Computed values

PET-OMat-S (machine-learned potential) gives the (100) surface of Rb5Cl4I (space group C2/m) (20.5 Å film) a surface energy γ of 0.21 J m⁻².
LDA gives the rhombohedral KZn4P3(11-20) surface (space group R-3m, #166) (6.0 Å thick) (remark: doubtful: it includes the strain energy of another functional's geometry) a surface energy γ of 0.69 J m⁻².
PET-MAD-S 1.6 (machine-learned potential) predicts that the monoclinic TaMo(100) surface (space group C2/m, #12) (7.9 Å thick) has a surface energy γ of 3.15 J m⁻².
r2SCAN predicts that the monoclinic V2Mo2C3(001) surface (space group C2/m, #12) (15.2 Å thick) has a surface energy γ of 2.40 J m⁻².